DFT results

With DD-PBE0 on HSE06 geometries, we obtain for F on O's site next to N on O's site in monoclinic HfO2 (P21/c) (charge -1, spin 1/2, on the O site with 4 Hf at a mean 2.20 Å and the O site with 3 Hf at a mean 2.08 Å, about C1 symmetry, nucleus: Hf with 7 O at 2.07 to 2.24 Å, 3.19 Å from the atom with the most spin) a Voronoi spin population of the atom of 0.172 electrons.

Calculations on the band of the rock of CH3 bonded to Si (mixed with the twist of SiH2 bonded to C and Ge; the higher in wavenumber of 2 such; one mode per cell) at the reacting site after the step SiH3CH3(g) → SiH2CH3* + H* (at neighbouring atoms of two dimers in one row (bare Si and bare Ge)) on clean Si(001)-2×1 (2.4 nm² cell) with r²SCAN+rVV10 (remark: the product may have lower forms) yield a harmonic wavenumber of 889 1/cm and a harmonic wavenumber with deuterium substituted for hydrogen of 688 1/cm.